Simulation summary

Formula  Space group  Case  Method  Third-order force as a percentage of the second-order force for classical thermal displacements  Percent 4-phonon contribution to τ⁻¹ of heat-carrying phonons  Coherences' conductivity κ_C as a percentage of total lattice thermal conductivity
Cu2ZnSiS4  Pmn21  at 600 K  r²SCAN  28  22  7